Computed values

When H at the Σ7 (0001) twist grain boundary in hcp Ru (one solute atom per 1.33 nm²) is calculated with GGA-PBEsol (remark: the same calculation in r2SCAN missed its lab check), the segregation energy from interstitial solution in bulk ruthenium to the energetically most favourable site (negative if bound) is -0.23 eV.